With GGA-PBEsol, we obtain for Al substituting for Si (next to 2 Ge and 2 Si) in GeSi2 (P2/m) (1 in 16) an energy of substitution of 0.76 eV.
With vdW-DF, we obtain for Cd substituting for Li in LiCaSb (Pnma) (1 in 8) (remark: doubtful: it includes the strain energy of another functional's geometry) an energy of substitution of 1.60 eV.
With HSE, we obtain for germanium replacing arsenic in In3AlAsSb3 (No. 38) (1 in 4) an energy of substitution of 1.44 eV.
Calculations on Au substituting for Cu in LuCuAs2 (P4/nmm) (1 in 8) with SevenNet-0 (machine-learned potential) yield an energy of substitution of 0.30 eV.
Calculations on Ge substituting for Ga in MgGa2SnAs4 (I-42m) (1 in 8) with HSE (remark: doubtful: it includes the strain energy of another functional's geometry) yield an energy of substitution of 1.56 eV.
With r²SCAN-L, we obtain for Pb substituting for Si in Nb3Si2 (P4/mbm) (1 in 12) (remark: doubtful: it includes the strain energy of another functional's geometry) an energy of substitution of 3.50 eV.
With MACE-MPA-0 (machine-learned potential), we obtain for manganese replacing molybdenum in A15 Mo3Sn (No. 223) (1 in 24) an energy of substitution of 0.40 eV.
With r²SCAN+D3(BJ)+SOC, we obtain for gold replacing platinum (site 1 of 4) in RuPt9Pd2 (No. 123) (1 in 18) an energy of substitution of 0.57 eV.
With MACE-MPA-0+D3(BJ) (machine-learned potential), we obtain for zinc replacing calcium in LiCa3SbO6 (No. 167) (1 in 12) an energy of substitution of 4.45 eV.
Calculations on Ge substituting for Ga in AgGa2AsSe2 (I-4m2) (1 in 10) with HSE (remark: doubtful: it includes the strain energy of another functional's geometry) yield an energy of substitution of 1.83 eV.
Calculations on Ag substituting for Pb in SrYPb6 (Fm-3m) (1 in 24) with GGA-PBEsol (remark: doubtful) yield an energy of substitution of 0.36 eV.
With HSE, we obtain for gallium replacing germanium in CaNiAgGe (No. 129) (1 in 8) an energy of substitution of 0.21 eV.
With GAM, we obtain for niobium replacing silver in beta-AgAlO2 (1 in 8) (remark: doubtful: it includes the strain energy of another functional's geometry) an energy of substitution of 1.58 eV.
With r²SCAN, we obtain for tin replacing arsenic in Al6N3P2As (No. 6) (1 in 4) an energy of substitution of 2.83 eV.
Calculations on tin replacing silicon in MgLaRhSi2 (No. 119) (1 in 10) with MS1 (remark: doubtful: it includes the strain energy of another functional's geometry) yield an energy of substitution of 0.27 eV.
With PBEsol+D3(BJ), we obtain for selenium replacing arsenic in AgIn2AsS2 (No. 119) (1 in 5) (remark: doubtful: it includes the strain energy of another functional's geometry) an energy of substitution of -0.05 eV.
With r²SCAN, we obtain for Si substituting for Ru in RuAl2 (I4/mmm) (1 in 9) an energy of substitution of 4.05 eV.
With r²SCAN, we obtain for platinum replacing cobalt in L21 Co2MnGa (1 in 16) an energy of substitution of -1.05 eV.
Calculations on tantalum replacing molybdenum in Sn2Mo2S7Te (No. 8) (1 in 6) with HSE yield an energy of substitution of -1.39 eV.
With r²SCAN+SOC, we obtain for carbon replacing nitrogen in MAX-phase Zr2InN (1 in 8) (remark: doubtful: it includes the strain energy of another functional's geometry) an energy of substitution of 1.26 eV.
Calculations on selenium replacing iodine in KICl2 (No. 166) (1 in 7) with HSE (remark: doubtful: it includes the strain energy of another functional's geometry) yield an energy of substitution of 1.66 eV.
With vdW-DF-cx, we obtain for tantalum replacing titanium in Zr2TiGa2 (No. 12) (1 in 7) (remark: doubtful: it includes the strain energy of another functional's geometry) an energy of substitution of 0.54 eV.
With r²SCAN+rVV10, we obtain for silicon replacing aluminum (site 1 of 5) in NiAg4Al5 (No. 6) (1 in 20) an energy of substitution of 1.04 eV.
Calculations on nitrogen replacing carbon (site 3 of 5) in Nb2Si3C5 (No. 156) (1 in 20) with r²SCAN yield an energy of substitution of -1.89 eV.